{"compound": "monoclinic nickel indium carbide NiIn4C2", "space_group": "#4", "method": "DFT-r2SCAN", "net moment [μB per atom]": 0.00}
{"compound": "monoclinic GeS2", "space_group": "#5", "method": "DFT-HSE06", "net moment [μB per atom]": 0.00}
{"compound": "cubic Ba3Mo2O12SrTa2", "space_group": "#224", "method": "DFT-r2SCAN", "net moment [μB per atom]": 0.00}
{"compound": "WN2O7", "space_group": "P-1", "method": "r2SCAN+rVV10", "net moment [μB per atom]": 0.00}
{"compound": "MoAl2", "space_group": "Immm", "method": "DFT-r2SCAN", "net moment [μB per atom]": 0.00}
{"compound": "tetragonal lanthanum tantalum copper silicide LaTaCuSi", "space_group": "#141", "method": "DFT-r2SCAN", "net moment [μB per atom]": 0.00}
{"compound": "monoclinic Bi4O6S4", "space_group": "#5", "method": "r2SCAN+rVV10", "net moment [μB per atom]": 0.00}
{"compound": "trigonal nickel scandium oxide Ni2Sc2O5", "space_group": "#164", "method": "r2SCAN+U", "net moment [μB per atom]": 0.00}